With PET-OMat-S (machine-learned potential), we obtain for cubic Sr2TiSnO6 in Fm-3m (cell parameters taken from Sr2ZrSnO6) (remark: without LO-TO splitting) a highest optical phonon frequency at Γ of 693 cm-1.